First-principles data

Li3Y3Te2O12 in Ia-3d, temperature: 300; Boltzmann equation in PET-MAD, on a structure that the potential relaxed and DFT didn't; average lattice thermal conductivity at 300 K from the Boltzmann transport equation with a machine-learned potential 7.41 W m-1 K-1; phonon thermal conductivity in the direction of highest conductivity at 300 K from Boltzmann transport calculations with an ML potential 7.41 W m-1 K-1; smallest eigenvalue of κ_lat (ML potential, phonon BTE, T = 300 K) 7.41 W m-1 K-1; κL,max/κL,min at 300 K (MLIP, BTE) 1.00; isotropic average of κl at 300 K in the absence of isotopic disorder (MLFF-based Boltzmann transport calculation) 7.45 W m-1 K-1; average phonon broadening relative to mode frequency at 300 K from the BTE with a machine-learning force field 1.55 %